First-principles data

We ran HSE06 on V on Lu's site in zircon-type LuVO4 [I41/amd] and found that its double donor level (+2/+1) above Ev is 0.85 eV, its double donor level (+2/+1) below Ec is 3.63 eV, its donor level (+1/0) above Ev is 1.82 eV, its donor level (+1/0) below Ec is 2.66 eV, its acceptor level (0/-1) above Ev is 4.01 eV and its acceptor level (0/-1) below Ec is 0.47 eV.

When Ge on Si's site next to interstitial Cu in diamond cubic Si [Fd-3m] is calculated with HSE06, the donor level (+1/0) above Ev is 1.04 eV and the donor level (+1/0) below Ec is 0.10 eV.

We ran r2SCAN with HSE06 band edges on interstitial H in InGa7N8 [Cm] and found that its transition level (+1/-1) above Ev is 2.52 eV and its transition level (+1/-1) below Ec is 0.17 eV.

When a missing O atom in ordered Hf0.5Zr0.5O2 [Cmmm, No. 65] (4j, frac. coords. 0 0.19 0.5) is calculated with HSE06 (remark: further charges may be stable), the double donor level (+2/+1) above Ev is 3.60 eV, the double donor level (+2/+1) below Ec is 1.71 eV, the donor level (+1/0) above Ev is 4.15 eV and the donor level (+1/0) below Ec is 1.16 eV.

When C on Bi's site in HoPdBi [F-43m] is calculated with HSE06 (remark: 4f levels left out), the acceptor level (0/-1) above Ev is 0.00 eV and the acceptor level (0/-1) below Ec is 0.14 eV.

We ran HSE06 on Mg on La's site in La4Zr3O12 [P1] (site 1a at 0.56 0.09 0.26) and found that its double donor level (+2/+1) above Ev is 0.96 eV, its double donor level (+2/+1) below Ec is 4.51 eV, its transition level (+1/-1) above Ev is 1.08 eV and its transition level (+1/-1) below Ec is 4.39 eV.

We ran HSE06 on a Sr substitutional on Ag in AgTlTe [Pnma, No. 62] and found that its donor level (+1/0) above Ev is 1.08 eV and its donor level (+1/0) below Ec is 0.00 eV.

When a W substitutional on vanadium in epsilon-silver vanadium oxide [C2/m, No. 12] (Wyckoff position 4i (0.15, 0, 0.15)) is calculated with HSE06, the donor level (+1/0) above Ev is 1.87 eV and the donor level (+1/0) below Ec is 0.03 eV.